Simulation summary

## WMo7N8 (space group Pmm2)
DFT-r2SCAN results
density of states within about 0.4 eV of the Fermi level: 0.379 states/eV per atom